Computed values

| Formula | Space group | Case | Theory | Density of states N(E) averaged over approximately EF ± 0.4 eV [states/eV per atom] |
|---|---|---|---|---|
| ZrMnFeP2 | I-4m2 | Sc substituting for Zr, 1 in 5 | DFT-HSE06 | 0.300 |